Calculations on an N atom (in C4H12NSi; bonded to H, C and Si; accepting an H bond from O) of the adsorbed product of the step O-H* + SiH2(NHtBu)2 → O-SiH2(NHtBu)* + tBuNH2 on amorphous SiO2 with 4.1 OH groups/nm² (adsorbed at an areal density of 0.69/nm²) with HSE06 ΔSCF on r²SCAN+rVV10 geometries (remark: not checked against measurements; one small patch, and a learned potential made the glass; the surface is metastable, as it has a lower form; the product may have lower forms) yield a core-level N 1s binding-energy shift (relative to N bonded to H, C and Si in gaseous SiH2(NHtBu)2) of 0.74 eV.

With HSE06 ΔSCF on r²SCAN+rVV10 geometries, we obtain for an N atom (in AlCl2H5HfN3; bonded to 2 H, Al and Hf) of the adsorbed product of the step Hf-N-H* + AlCl3 → Hf-N-AlCl2* + HCl (earlier: HfCl4 binds at N-H and loses Cl as HCl, then NH3 replaces the grafted group's Cl with NH2, releasing HCl (three times)) on β-Si3N4(0001) with 6.0 NH2 and 6.0 NH per nm² (coverage 0.67 per nm²) (remark: not checked against measurements; the product may have lower forms) a N 1s CLS relative to N coordinated to 3 H in an isolated NH3 molecule of -3.39 eV.

With r²SCAN ΔSCF on r²SCAN+rVV10 geometries, we obtain for an N atom (bonded to 2 C) of intact adsorbed 1,2,4-triazole on amorphous HfO2 with 6.7 OH per nm² (coverage 0.84 per nm²) (remark: not checked against measurements; one small patch, and a learned potential made the glass) a core-level N 1s binding-energy shift (relative to N bonded to 2 C in gaseous triazole) of -0.82 eV, an initial-state part of the N 1s shift (relative to N bonded to 2 C in gaseous triazole) of 0.56 eV and a final-state (screening) part of the N 1s shift (relative to N bonded to 2 C in gaseous triazole) of -1.38 eV.